Simulation summary

Q: What does PBEsol give for WTiC (space group R3m) (on the lattice of ZrTiC)?
A: The D(E) averaged from about 0.2 eV below to about 0.2 eV above EF is 0.663 states/eV per atom and the ⟨vF⟩ is 2.505 10⁵ m/s.

Q: What does r2SCAN give for Pb3AsPO8 (space group R3m) (at 8 GPa)?
A: The conduction-band effective mass is 0.59 m_0.

Q: What does HSE06@PBE give for RbGeI3 (space group Pm-3m)?
A: The theoretical lowest direct band-gap energy E_dir is 1.130 eV.

Task: estimate the PBE result for Na2Bi2S3Te (space group Cm) (-0.8% uniaxial strain along [100]).
Answer: mean atomic volume 27 Å3/atom